Computed values

| crystal | symmetry | functional | remark | enthalpy of mixing ΔH_mix from the P21/c end members Sn₃O₄ and Pb₃O₄ [meV per atom] |
|---|---|---|---|---|
| Pb₅SnO₈ | P1̄ | HSE06 | doubtful: it includes the strain energy of another functional's geometry | -103.9 |